Calculated properties

With r2SCAN molecular dynamics, we obtain for the recoil ejection of HfCl3 from the surface of initially bare amorphous HfO2, then with 5.0 HCl per nm² added (Hf at z_top − 2.27 Å (z_top = highest atom), HfCl3 kicked as one unit along the outward normal with its shared ligands, bonded to the surface via 3 Hf-O and 2 Cl-Hf, A = 1.19 nm², T = 0 K, 11.77 eV recoil, single trajectory, fragment = kicked atoms + ligands that went with them − any that came off) (remark: may be off, as the trajectory didn't conserve energy well; a learned potential made the glass) a maximum restoring force on the departing fragment of 6.26 eV/Å and a fragment rise at F_max of 0.75 Å.